When hexagonal CaRh$_{6}$As$_{4}$ (P-6m2, #187) (r2SCAN-relaxed structure) is calculated with r²SCAN + spin-orbit coupling + Boltzmann transport with a constant mean free path (remark: not checked against measurements), the transverse orbital magnetoresistance Δρ/ρ (averaged over three axes, with field times mean free path at 100 T nm) is 1.4 %, the transverse orbital magnetoresistance Δρ/ρ (averaged over three axes, with field times mean free path at 1000 T nm) is 44 %, the longitudinal orbital magnetoresistance Δρ/ρ (averaged over three axes, with field times mean free path at 100 T nm) is 0.77 % and the longitudinal orbital magnetoresistance Δρ/ρ (averaged over three axes, with field times mean free path at 1000 T nm) is 16 %. When ZrNiAl (P-62m) (r2SCAN structure) is calculated with r²SCAN + spin-orbit coupling + Boltzmann transport with a constant mean free path (remark: not checked against measurements), the transverse orbital magnetoresistance Δρ/ρ (averaged over three axes, with field times mean free path at 100 T nm) is 0.93 %, the transverse orbital magnetoresistance Δρ/ρ (averaged over three axes, with field times mean free path at 1000 T nm) is 27 %, the longitudinal orbital magnetoresistance Δρ/ρ (averaged over three axes, with field times mean free path at 100 T nm) is 0.38 % and the longitudinal orbital magnetoresistance Δρ/ρ (averaged over three axes, with field times mean free path at 1000 T nm) is 14 %.